Compound & System & Theory & Remark & Mean S-Ti bond length to the surface [Å] & Mean S-Si bond length to the surface [Å] & Mean fragment charge (Bader) for the largest adsorbed piece of a molecule [e] & Δμ per cell vs. the uninhibited surface (positive for positive end outward) [e Å] \\
\hline
bare C54-TiSi2(001) & full inhibitor layer of butanethiol (bound by BuSH → C4H9S* + H*), 1.57 nm² cell, 5.1 molecules per nm² & r2SCAN+rVV10 & the slab has a lower form & 2.54 & 2.28 & -0.62 & 0.59 \\